Relaxed structures from a DFT study of the gas-phase oxidative addition PtCl2(CO)2 + GeH4 → PtH(GeH3)Cl2(CO)2

They can include metastable forms and fragments. Learned potentials proposed many of the starting structures.

A free molecule (2 C, 2 Cl, 1 Ge, 4 H, 2 O and 1 Pt atoms, singlet), relaxed in ωB97X-D3(BJ):
12
pbc="F F F"
Pt -0.451 -0.176 -0.253
C -2.372 -0.94 -0.944
O -3.291 -1.354 -1.441
C -0.995 0.345 1.683
O -1.195 0.66 2.744
Cl 0.264 -2.27 0.457
Cl -0.974 1.951 -1.025
Ge 1.869 0.471 0.046
H 2.768 -0.549 -0.654
H 2.134 0.464 1.56
H 2.072 1.877 -0.525
H 0.17 -0.48 -1.647
